ordered Cd₀.₇₅Zn₀.₂₅Se(010) surface [Cm, monoclinic], 6.3 Å slab; rSCAN (remark: doubtful: it includes the strain energy of another functional's geometry); surface energy γ: 0.34 J/m²
Ag₂CuSn(010) surface [P2₁/m, monoclinic], 9.1 Å slab; PET-OMAD-S (machine-learned potential); surface energy γ: 0.85 J/m²
ordered Sn₀.₅Si₀.₅C(112̄0) surface [P6₃mc, hexagonal], 8.4 Å slab; RPBE (remark: doubtful: it includes the strain energy of another functional's geometry); surface energy γ: 1.63 J/m²
SrCu₂Ga(112̄0) surface [R3̄m, rhombohedral], 4.2 Å slab; revPBE+D3(BJ) (remark: doubtful: it includes the strain energy of another functional's geometry); surface energy γ: 1.32 J/m²